Computed values

compound & case & method & remark & Zr-91 spin-dipolar hyperfine constant A$_{dip}$ (A∥ = A$_{iso}$ + 2A_dip) [MHz] \\
\hline
monoclinic ZrO$_2$ & iridium-on-zirconium substitution ($\mathrm{Ir_{Zr}}$), charge 0, spin 1/2, about C1 symmetry, nucleus: Zr with 7 O at 2.06 to 2.32 Å, 3.36 Å from the atom with the most spin & DD-PBE0 on HSE06 geometries & hardly checked against measurements for such a metal; the isotropic part lacks core polarization & -1.07 \\